Ti2CdBr4 (C2/m, no. 12)
functional: r2SCAN+rVV10
formation energy: -1.17 eV per atom

ordered InP0.4As0.4Sb0.2 (C2, no. 5)
functional: DFT-LDA
remark: doubtful: it includes the strain energy of another functional's geometry
formation energy: -0.17 eV per atom

Al8N3As4Sb (P3m1, no. 156)
functional: MACE-MPA-0 (machine-learned potential)
remark: doubtful: it relaxed to a cell whose proportions differ from the given one's by over 8%
formation energy: -0.47 eV per atom

V2Ti3Si4 (P21/c)
functional: DFT (PBEsol)
formation energy: -0.65 eV per atom